Calculated properties

compound, symmetry, case, functional, remark, result
amorphous Ga-Zn-O with Ga:Zn = 1:5, -, "O atom (bonded to 4 Zn; 3.64 Å from the defect) at an O vacancy (charge +2; the missing O was bonded to 1 Ga and 2 Zn; nearest metals Ga at 2.4 Å, Zn at 2.7 Å, Zn at 2.7 Å, Zn at 2.7 Å and Zn at 2.8 Å)", HSE06 on r2SCAN geometries, such values missed their lab check; a learned potential made the glass, quadrupole coupling C_Q of ¹⁷O -1.72 MHz
α-cristobalite SiO₂(101) surface with 4.9 single silanol groups per nm², -, "band of the bend of OH bonded to Si (the higher in wavenumber of 2 such; 2 modes per cell) at the reacting site after the step O-SiMe3* + Sn(NMe2)4 → O-Sn(NMe2)3* + SiMe3(NMe2) (earlier: SiMe3(NMe2) binds at O-H and loses NMe2 as HNMe2), 1.6 nm² surface cell", r2SCAN+rVV10, the product may have lower forms, share of the named motion in the band 70 %
"La/Nb-codoped HfO₂ in the antipolar Pbca phase, 6.25 cation% La and 6.25 cation% Nb", -, "coherent with the (001) plane of the polar phase at +2% biaxial strain, in its own most stable orientation, one SQS supercell (Hf₂₈La₂Nb₂O₆₄)", DFT-LDA, not checked against measurements, shortest edge of the pseudocubic cell 4.905 Å; middle edge of the pseudocubic cell 5.118 Å; longest edge of the pseudocubic cell 5.307 Å
Ni_Cu at the Al-terminated θ-CuAl₂(001)/O-terminated α-quartz SiO₂(0001) coincidence interface, -, "one solute per 1.08 nm² of interface, lattice-matched at 3:5 surface cells with a 15° twist, mismatch strain of 3.5% and -0.4% taken up by SiO₂", GGA-PBEsol, "the same calculation in r2SCAN missed its lab check; an idealized interface, with no sites tried inside the SiO2; the partner has distorted; the conductor would break within itself first; the fracture surfaces are metastable; the bare oxygen-rich face may have a lower form", Rice-Wang change in the work of separation per solute atom (negative if embrittling) (solute on the CuAl2 fracture surface) 0.15 eV
Ti substituting for Ni at the Σ5 (310)[001] symmetric tilt grain boundary in fluorite NiSi2, -, one solute atom per 0.92 nm², r²SCAN, not checked against measurements; may depend strongly on the coverage; the fracture surfaces are metastable; the cut leaves faces that lie above the crystal's plain ones, "Rice-Wang change in the work of separation per solute atom (negative if embrittling) (solute at its most stable site on either fracture surface) -0.06 eV; change in the work of separation per area (solute at its most stable site on either fracture surface) -0.01 J/m²; free-surface segregation energy from its most stable form, off the lattice sites beside an empty Ni site, in bulk NiSi2 (negative if bound) (solute at its most stable site on either fracture surface) -2.16 eV"
Ar at the Σ13 (510)[001] symmetric tilt grain boundary in bcc Mo, -, one solute atom per 0.76 nm², r²SCAN, only its sign was checked against measurements, Rice-Wang change in the work of separation per solute atom (negative if embrittling) (solute at its most stable site on either fracture surface) -6.11 eV; change in the work of separation per area (solute at its most stable site on either fracture surface) -1.29 J/m²
a-In–Ga–Zn–O with cation ratio In:Ga:Zn = 2:1:1, -, hydroxyl's H at interstitial H (charge +1), HSE06 on r2SCAN geometries, "such values missed their lab check, which had only other elements; a learned potential made the glass; some sites aren't minima in HSE06; some sites include a lasting rearrangement of the glass", size of the quadrupole coupling C_Q of ²H (mean over the 3 sites where its O is bonded to 1 In and 2 Zn) 0.219 MHz
Ga1 In1 O4 Zn1, "P2/m, no. 10", "hafnium atom occupying an indium lattice site adjacent to a gallium-site vacancy, cation-ordered structure, In site coordinated by 6 O, average distance 2.19 Å, total magnetic moment 3 μB for q = +3 and 2 μB for q = +2", DD-r2SCAN, the same atoms are lower as another defect; the spin is unsure; an unsure charge correction, transition level above valence band (+3/+2) 1.15 eV; transition level below conduction band (+3/+2) 2.94 eV
single interstitial Rh atom in a-Zn₂SiO₄, -, "q = 0, mean over supercells", PBEsol on r2SCAN geometries, "not checked against measurements; a learned potential made the glass; a lower path may be missing; the glass settles at the lowest site, which raises the barrier", barrier to migrate 10 Å from its lowest site 1.86 eV
Si monovacancy near the interface between Si₄O₅N₂ and Si(001), -, "site with 4 bonded Si neighbours, 7.7 Å into Si from interface 1", TASK, one site in one model; a broken-symmetry spin state; the same calculation in HSE06 missed its lab check, effective correlation energy U (charge -1) 0.35 eV
wurtzite GaN, -, "mercury atom occupying a gallium lattice site, charge +1, spin 1, about Cs symmetry, nucleus: Ga with 4 N at 1.93 to 1.94 Å, 1.94 Å from the atom with the most spin, mean of 2 alike", PBEsol on HSE06 geometries, the isotropic part lacks core polarization, isotropic ⁶⁹Ga hyperfine coupling a -27.1 MHz; axial ⁶⁹Ga hyperfine coupling b (A∥ = a + 2b) 0.83 MHz
amorphous In-Ga-O with In:Ga = 1:5, -, "Ga atom (bonded to 4 O at 1.81 to 1.86 Å), no defects, quench #5", r²SCAN, "such values missed their lab check; a learned potential made the glass; the sign means little, as η is near 1", quadrupole coupling C_Q of ⁷¹Ga -20.3 MHz; field-gradient asymmetry η 0.97
bimolecular gas-phase insertion step GeH₂ + SiF₄ → GeH₂FSiF₃, -, -, ωB97M-V//ωB97X-D3(BJ), this method missed its lab check on activation energies, "activation enthalpy at 298 K (from separated reactants, singlet path) 41.2 kJ/mol"
elementary reaction Ta(CH₃O)₅* + H* → Ta(CH₃O)₄* + CH₃OH* on ε-TaN(101̄1) with N termination, -, -, harmonic transition-state theory on r2SCAN+rVV10//rev-vdW-DF2, "the same calculation in rev-vdW-DF2 missed its lab check on barriers; the saddle is only one stage's, and another may be higher; DFT didn't follow the whole path", "log10 of the forward rate constant in s⁻¹ (200 °C, per site at unit coverages) -11.2; log10 of the forward rate constant in s⁻¹ (300 °C, per site at unit coverages) -6.8; log10 of the forward rate constant in s⁻¹ (400 °C, per site at unit coverages) -3.7; log10 of the backward rate constant in s⁻¹ (300 °C, per site at unit coverages) -2.3"
hafnon (HfSiO₄), -, "boron atom occupying a silicon lattice site adjacent to a hydrogen interstitial, charge -1, spin 1/2, about C1 symmetry, nucleus: O with 1 Si at 1.65 Å and 2 Hf at 2.08 to 2.26 Å, 2.79 Å from the atom with the most spin", PBEsol on HSE06 geometries, this charge is never the stable one, isotropic ¹⁷O hyperfine coupling a -43.5 MHz; axial ¹⁷O hyperfine coupling b (A∥ = a + 2b) -6.63 MHz; quadrupole coupling eQVzz/h of ¹⁷O 2.70 MHz; net spin on the atom (in its Voronoi cell) 0.053 electrons
gas-phase dissociation Ti(SiMe3)(OMe)3 → Ti(OMe)3 + SiMe3, -, -, r2SCAN-D4//ωB97X-D3(BJ), not checked against measurements, bond dissociation energy at 0 K 2.01 eV
amorphous Ga-Zn oxide (Ga:Zn = 2:1), -, "Ga atom (bonded to 4 O; 2.73 Å from the defect) at an O vacancy (charge +2; the missing O was bonded to 3 Ga; nearest metals Ga at 2.7 Å, Ga at 2.7 Å, Ga at 3.3 Å, Zn at 3.3 Å and Ga at 3.3 Å)", r²SCAN, "not checked against measurements; a learned potential made the glass; without the cell's charged background, about 0.2 eV higher per unit of positive charge; with the core hole its sign may differ", initial-state Ga 1s binding-energy shift (relative to its element's mean in the defect-free film) 0.25 eV; initial-state Ga 1s binding-energy shift (relative to the same atom without the defect) 0.12 eV
Ge-I, -, "substitutional indium dopant adjacent to a substitutional indium dopant, total magnetic moment 1 μB for q = -1 and 0 μB for q = -2", HSE, the pair isn't bound at some charges; such values missed their lab check, "relaxation energy (charge -1, from the geometry of charge -2) 0.14 eV; Huang Rhys factor (charge -1, from the geometry of charge -2) 9.9; effective phonon energy (charge -1, along the -1/-2 configuration coordinate) 14 meV; relaxation energy (charge -2, from the geometry of charge -1) 0.16 eV; Huang Rhys factor (charge -2, from the geometry of charge -1) 9.7; effective phonon energy (charge -2, along the -1/-2 configuration coordinate) 16 meV"
Cl/In₀.₅Ga₀.₅As(110) with 16.5 Cl atoms nm⁻² adsorbed on the originally clean surface, -, 1.46 nm² supercell, r2SCAN+rVV10, "a rebuilt layer, which a real surface needn't reach; the alloy is an ordered stand-in", mean Bader charge before the modification (surface In bonded to 2 Cl of the added atoms) 0.76 e; mean Bader charge after the modification (surface In bonded to 2 Cl of the added atoms) 1.18 e; mean length of the intact back bonds to As before the modification (surface In bonded to 2 Cl of the added atoms) 2.616 Å; mean length of the intact back bonds to As after the modification (surface In bonded to 2 Cl of the added atoms) 2.666 Å
diffusion of the pair of substitutional P and a vacancy on Ni sites along the Σ5 (210)[001] symmetric tilt grain boundary in CsCl-type NiAl, -, -, GGA-PBEsol, "not checked against measurements; the defect's lowest form includes an antisite, and might come apart; a path might leave an antisite behind; a lower path may exist", "migration barrier (along [001]) 1.11 eV; migration barrier (along [1-20]) 2.29 eV; migration barrier in the easiest direction minus the bulk's -0.84 eV; migration barrier in the easiest direction minus the bulk's, plus the segregation energy -2.42 eV"
clean (110) face of InAs, -, "reaction Bi (adatom) + As (top layer) → Bi (top layer) + As (adatom) (an adatom's exchange into the top layer), 1.57 nm² supercell", HSE06-D3(BJ)//r2SCAN+rVV10, not checked against measurements, reaction energy 0.67 eV
monoclinic (P21/c) Hf0.5Zr0.5O2 with Mg on 3.12% of the cation sites and Ta on 6.25% of the cation sites, -, "stress-free, one quasi-random Zr15Hf14Ta2MgO64 cell", GGA-PBEsol, not checked against measurements, mean optical permittivity 5.15
GeO₂ on (001) germanium, -, "interstitial H (charge 0; spin moment 1 μB; 2.4 Å into the amorphous GeO2 from the interface; nearest its centre are H at 0.0 Å, O at 1.0 Å and O at 2.2 Å) in a stack", PBEsol on HSE06 geometries, "atoms' shifts narrowly missed their lab check; one small model of the interface; the H stays a proton, with its electrons on the stack's own atoms", "initial-state O 1s binding-energy shift caused by the defect (one atom 3.1 Å from the defect's centre, the highest in value of 3 sorts there) 0.18 eV; initial-state Ge 2p binding-energy shift caused by the defect (one atom 3.2 Å from the defect's centre) 0.10 eV; initial-state O 1s binding-energy shift caused by the defect (one atom 3.4 Å from the defect's centre) -0.14 eV; initial-state Ge 2p binding-energy shift caused by the defect (one atom 3.4 Å from the defect's centre) 0.17 eV; initial-state O 1s binding-energy shift caused by the defect (one atom 3.6 Å from the defect's centre) 0.08 eV; initial-state Ge 2p binding-energy shift caused by the defect (one atom 3.7 Å from the defect's centre, the lower in value of 2 sorts there) -0.04 eV"
a-In–Ga–Zn–O with cation ratio In:Ga:Zn = 1:3:2, -, "O atom (bonded to 1 Ga and 3 Zn at 1.87 to 2.19 Å), no defects, quench #8", r²SCAN, such values missed their lab check; a learned potential made the glass, quadrupole coupling C_Q of ¹⁷O -3.08 MHz; field-gradient asymmetry η 0.61
reaction Ni(dmap)2* → Ni(CH3N(CH3)CHCH(CH3)O)(dmap)* + H* on Ni/Si-terminated NiSi(111) precovered with 3.9 CH3 per nm², -, "1.54 nm² cell, dmap: 1-dimethylamino-2-propoxide", r2SCAN+rVV10//rev-vdW-DF2, "the same calculation in rev-vdW-DF2 missed its lab check on clean surfaces' barriers; the layer rearranges into a higher form than its reference, and a lower one may exist", energy of the transition state relative to the gas-phase reactant -0.75 eV
wurtzite AlN, -, "lithium atom occupying an aluminum lattice site, total magnetic moment 2 μB for q = 0 and 1 μB for q = -1", r²SCAN, "the carrier changes its orbital on the way; from an extrapolated curve; such barriers missed their lab check, and real ones can be far lower", classical capture barrier from the configuration-coordinate curves (hole capture at charge -1) 0.02 eV
amorphous In-Ga-O with In:Ga = 2:1, -, "O atom (neighbours Ga at 1.93 Å (which has 4 O), In at 2.11 Å (5 O), In at 2.23 Å (5 O), In at 2.31 Å (6 O); 2.26 Å from the defect) at an O vacancy holding one H (charge +1; as H on metal; the missing O was bonded to 4 In; nearest metals In at 2.1 Å, In at 2.1 Å, In at 2.4 Å, In at 2.5 Å and Ga at 3.4 Å)", r2SCAN ΔSCF, "not checked against measurements; a learned potential made the glass; without the cell's charged background, about 0.2 eV higher per unit of positive charge", core-level O 1s binding-energy shift (relative to its element's mean in the defect-free film) 0.41 eV
a-In–Ga–Zn–O with cation ratio In:Ga:Zn = 4:1:1, -, "16 O atoms (those within 4 Å of the defect) at an O vacancy holding two H (charge 0; as two H on metals; the missing O was bonded to 3 In and 1 Zn; nearest metals In at 2.2 Å, Zn at 2.2 Å, In at 2.3 Å, In at 2.5 Å and Ga at 3.2 Å)", r²SCAN, not checked against measurements; a learned potential made the glass, mean initial-state O 1s binding-energy shift (relative to the same atoms without the defect) -0.01 eV
TaP, I41md, "free-standing 1.14 nm thick (001) film, 8 atomic layers, unlike faces with the top one Ta-terminated, with 9 O atoms/nm² adsorbed in an ordered layer on the top face, 300 K, current along the more conductive in-plane <100> axis", r²SCAN, not checked against measurements, ballistic conductance per width 4.38 G₀/nm; ballistic conductance per cross-sectional area 0.298 ×10¹⁵ S/m²; ratio to the bulk's ballistic conductance per area 5.83; ratio to the bulk's conductivity (at the same constant relaxation time) 5.64
the reaction Si2H6* + Cl* → SiH3SiH2* + HCl* on Si-terminated Mo3Si(110) precovered with 8.9 Cl per nm², -, 1.35 nm² cell, optB88-vdW//rev-vdW-DF2, "the same calculation in rev-vdW-DF2 missed its lab check on clean surfaces' barriers; the layer rearranges into a higher form than its reference, and a lower one may exist; the barrier may be too high, as the path starts above the reactants' lowest state; the surface itself rearranges", reverse activation barrier from the separately adsorbed products 1.21 eV
cubic diamond (C), -, "substitutional molybdenum dopant, charge +1, spin 1/2, about C2v symmetry, nucleus: C with 3 C at 1.50 to 1.52 Å and 1 Mo at 1.85 Å, 1.85 Å from the atom with the most spin, mean of 2 alike", DD-PBE0 on HSE06 geometries, -, isotropic ¹³C hyperfine coupling a -13.2 MHz; axial ¹³C hyperfine coupling b (A∥ = a + 2b) -0.85 MHz; net spin on the atom (in its Voronoi cell) 0.016 electrons
(110) slab in vacuum with 8 cation layers cleaved from bulk α-PbO₂-type GeO₂ (space group Pbcn), -, "bare slab, Miller indices for a 4.3 × 5.3 × 4.8 Å cell", one-shot HSE06 on r2SCAN+rVV10 orbitals and geometries, this method missed its lab check; the k-mesh can miss a band edge, "ionisation energy (from the bulk band edge, mean of both faces) 9.15 eV"